DFT results

α-cristobalite SiO2(101) with 4.9 single silanols per nm², etch step (*O)SiF3 + CF4(g) → *OCF3 + SiF4(g) (CF4 breaking the last Si-O back bond; once the site has reacted with 2 HF), 1.63 nm² cell; r2SCAN+rVV10; E_HOMO (slab, before reaction, vs. vacuum): -8.26 eV; vacuum-aligned LUMO level of the starting slab: -1.62 eV; change in outward dipole moment per cell from the initial surface to the transition state: 0.51 e Å